Calculated properties

[DFT-PBEsol] ruthenium telluride RuTe2, thin (010)-oriented layer, about 13 Å thick, with Se for the outermost Te: CBM depth below vacuum = 4.67 eV
[WC] ordered Mg0.2Cd0.8S0.8Te0.2 (I-4m2, no. 119), (100) slab, 4.3 Å film: CBM depth below vacuum = 3.41 eV
[hybrid DFT (HSE06)] wurtzite AlAs (P63mc), (11-20) surface, 6.0 Å film: CBM depth below vacuum = 4.28 eV [experiment: AlAs (F-43m): electron affinity 3.5 eV (300 K)]
[DFT-PBEsol] In3P2Sb (I-4m2), (100) surface, 8.8 Å film: CBM depth below vacuum = 4.14 eV
[r2SCAN+rVV10] cesium bismuth fluoride CsBiF6 (R-3, no. 148), (11-20) slab, 8.2 Å film: CBM depth below vacuum = 6.62 eV
[PBE+D3(BJ)] WSSe (P-3m1, no. 164), nanosheet, 3 layers (remark: doubtful): CBM depth below vacuum = 4.28 eV
[DFT-PBEsol] BC15, nanosheet, close pair: CBM depth below vacuum = 5.12 eV
[DFT-PBEsol] zinc-blende BP (F-43m), (110) surface, 20.9 Å film: CBM depth below vacuum = 5.21 eV
[PBE0@PBE] Mg6SeTe5 (P-3m1, no. 164), (10-10) slab, 7.1 Å film: CBM depth below vacuum = 2.69 eV
[PBE+D3(BJ)] ordered GaTe0.5Se0.5 (R3m, no. 160), nanosheet, 3 layers (remark: doubtful): CBM depth below vacuum = 4.84 eV
[DFT (LDA)] As2Se3 (P21/c), sheet, 3 layers: CBM depth below vacuum = 4.32 eV
[hybrid DFT (HSE06)] In2GaAsSb2 (P3m1), (11-20) surface, 4.4 Å film: CBM depth below vacuum = 3.49 eV